Computed values

- amorphous Al2O3 with 7.2 OH per nm², C atom (in C2H5Zn; bonded to 2 H, C and Zn) of the adsorbed product of the step O-H* + ZnEt2 → O-ZnEt* + C2H6, coverage 0.90 per nm²: PBEsol ΔSCF on r2SCAN+rVV10 geometries (remark: not checked against measurements; one small patch, and a learned potential made the glass; the surface is metastable, as it has a lower form; the product may have lower forms) core-level C 1s binding-energy shift (relative to C bonded to 2 H, C and Zn in gaseous ZnEt2) -0.13 eV